tetragonal V3O6(PO4) (P-4)
functional: r2SCAN+rVV10
shear modulus: 43.2 GPa
Young's modulus: 99.9 GPa

LiCa2Mg3 (P63/mmc)
functional: DFT-r2SCAN
net moment: 0.00 μB per atom

orthorhombic barium palladium hafnium sulfide (BaPdHfS3) (Cmcm)
functional: DFT-r2SCAN
electronic permittivity: 10.07
lowest optical vibration: -76 cm⁻¹
highest vibration at Γ, with the longitudinal shift: 326 cm⁻¹
largest principal refractive index: 3.41
mean Born charge of Pd: -1.78 e

Sn2Re6Se11 (R-3c)
functional: DFT-r2SCAN
density: 8.52 g/cm³
energy above competing phases: 6 meV/atom
cohesive energy: 4.56 eV/atom

hexagonal molybdenum carbide (Mo4C3) (P-6m2)
functional: time-dependent LDA
main peak of electron energy loss by TDDFT: 26.4 eV

cubic Li2PdPb intermetallic (F-43m)
functional: derived from r2SCAN and from Eliashberg theory (on PBEsol's linear response)
thermodynamic critical field at 0 K: 4 mT

monoclinic sodium lithium aluminum chloride (Na2LiAlCl6) (P2_1/c)
functional: DFT-r2SCAN
energy of formation: -1.95 eV per atom

orthorhombic BiSeBr (Pmmn)
functional: r2SCAN+rVV10
volume: 32.0 Å³ per atom

rhombohedral RhBO3 (R-3c), temperature: 300
functional: DFT-r2SCAN
lattice thermal conductivity in its best direction at 300 K by the Boltzmann equation in r2SCAN: 65.62 W/(m K)
lattice thermal conductivity in its worst direction at 300 K by the Boltzmann equation in r2SCAN: 58.19 W/(m K)
ratio of the best direction's lattice thermal conductivity to the worst's at 300 K by the Boltzmann equation in r2SCAN: 1.13
mean lattice thermal conductivity with one isotope of each element at 300 K by the Boltzmann equation in r2SCAN: 63.45 W/(m K)
mean width of the phonons, as a share of their frequency, at 300 K by the Boltzmann equation in r2SCAN: 0.6 %
share of the lattice thermal conductivity that is tunnelling between modes at 300 K by the Boltzmann equation in r2SCAN: 1 %

BaMgSn (P4/nmm)
functional: DFT-r2SCAN
mean absorption of a small sphere in water from 400 to 700 nm: 11.5 μm² per μm³

rhombohedral lithium magnesium silicide (Li3MgSi2) (R3m)
functional: isotropic Eliashberg theory in PBEsol
superconducting temperature by isotropic Eliashberg theory: 0.0 K

tetragonal LuSc5Rh4 intermetallic (P4/mmm)
functional: DFT-PBEsol
net moment: 0.00 μB per atom